Simulation summary

When Sc3AlN2 [P6_3/mmc] is calculated with HSE06, the density is 3.63 g/cc and the signed distance to the hull of all other phases (positive above) is 46 meV/atom.

When Ti2TaWB4 [Pmm2] is calculated with r2SCAN, the E_f is -0.87 eV/atom.

When FeIn3Al8Sb12 [P1] (element: Fe) is calculated with r2SCAN+rVV10, the ⁵⁷Fe IS range over all sites is 0.00 mm/s and the line separation of the ⁵⁷Fe quadrupole doublet is 0.09 mm/s.

We ran r2SCAN on MnCo5Ge3(10-10) surface [P6_3/mcm] and found that its r2SCAN-calculated energy of nondissociative adsorption of H2O is -0.48 eV.

We ran r2SCAN on HgCdO2 [C2/m] and found that its energy cost of O2 loss is 1.80 eV per molecule and its mass of O2 liberated in step 1 per unit mass of starting material is 4.6 %.

When FeSi2 [Cmce] is calculated with r2SCAN+rVV10, the E_f is -0.30 eV/atom. Experiment gives it a formation enthalpy of -19.4 kcal/mol (β-lebeauite, 298 K).

When Sr3(PO4)2 [C2/c] is calculated with r2SCAN, the shear modulus is 33 GPa and the Young's modulus is 84 GPa.

When Ga6SnTe10 [C2] is calculated with r2SCAN+rVV10, with faces that a learned potential relaxed and DFT didn't, the nanoparticle formation energy ΔEf at a size of 5 nm, using slab models relaxed only with a machine-learned interatomic potential is -0.274 eV/atom.